Calculated properties

reaction TiCpCl3* → TiCpCl2* + Cl* on Si/Ti-terminated Ti5Si3(0001) by harmonic transition-state theory on rev-vdW-DF2 (remark: this method missed its lab check on barriers; the program warned about an electronic state; the path may rise further; it probably has a faster way to split; only an estimate, as no saddle converged) → lg(k_fwd/s⁻¹) at 200 °C 12.1, lg(k_fwd/s⁻¹) at 300 °C 12.1, lg(k_fwd/s⁻¹) at 400 °C 12.1, log10 of the probability of reaction per surface impingement from the gas at 300 °C 0.0
reaction Ni(CH2CHCH2)(Cp)* → Ni(CH2CHCH2)* + (Cp)* on Ni-terminated δ-Ni2Si(100) (axes b < a < c) precovered with 7.6 H per nm², surface cell area 1.05 nm² by rev-vdW-DF2 (remark: this method missed its lab check on clean surfaces' barriers; the layer rearranges into a higher form than its reference, and a lower one may exist) → saddle-point energy with respect to the gaseous reactant -1.81 eV
F in-diffusion saddle point at the (10-10)-oriented Ru surface, F areal density 1.4 × 10¹⁴ cm⁻², lowest-energy subsurface site no deeper than 2.15 Å ↔ lowest-energy site at 2.15–4.3 Å depth by rev-vdW-DF2 → F local-mode frequency, lower of two normal to the migration path, host frozen 518 1/cm, higher of the two F vibrational frequencies perpendicular to the path (host atoms fixed) 588 1/cm
tetragonal PbTiO3 (P4mm), Au substitutional on Pb by DD-RSH-CAM → nearest-neighbor Au-O distance (charge state +1) 1.96 Å, distance of the Au atom from the lattice site, charge +1 1.34 Å, nearest-neighbor Au-O distance (charge state -1) 2.62 Å, distance of the Au atom from the lattice site, charge -1 0.09 Å
B on Si's site with added H near the interface of pseudomorphic Si0.75Ge0.25 on Si(001), 0.7 angstroms inside the Si0.75Ge0.25 from interface 1 by DFT-HSE06 (remark: one site in one model; the passivant doesn't stay bonded at the defect; not checked against measurements) → dissociation energy for release of a free H atom, defect charge q = -1 in both initial and final states 0.32 eV
N2O adsorbed on hydroxylated monoclinic HfO2(001), with 7.6 bridging OH per nm², coverage 0.95 per nm², intact by ωB97M-V//r2SCAN+rVV10 (remark: not checked against measurements) → energy of adsorption, negative when adsorption is favorable -0.45 eV
a-SiOC (9 at.% C, H-free, Si42C10O64 supercell), reaction Si-C + HCl → Si-Cl + H-C of one molecule with one Si-C bond, at one 1.89 Å bond picked as typical, with the attacked Si bonded to 2 O and 2 C, and the leaving C to 4 Si at angles of 84°, 103° and 112° to the bond, before the molecule comes by r2SCAN+rVV10 (remark: the glass is a bond-switching model) → atoms-in-molecules (AIM) charge on the Si undergoing attack 3.01 e, Bader charge on the leaving C atom -2.68 e
F at the Σ17 (530)[001] symmetric tilt grain boundary in bcc Mo, interstitial, 1.15 solute atoms per nm² by LAK + Landauer transport (remark: the same calculation in r2SCAN missed its lab check on pure metals' clean boundaries; may not be converged) → solute contribution to the specific grain boundary resistance 0.066 fΩ m², RA product 1.00 fΩ m², mean reflection coefficient for electrons 53.7 %, conductance per area from the Landauer formula 0.5353 ×10¹⁵ S/m²